Calculated properties

Compound; Symmetry; Method; Remark; Conduction-band effective mass [m₀]
PdPtSn2S8; P-1; LDA; doubtful: the gap is so narrow that the bands may be inverted; 0.57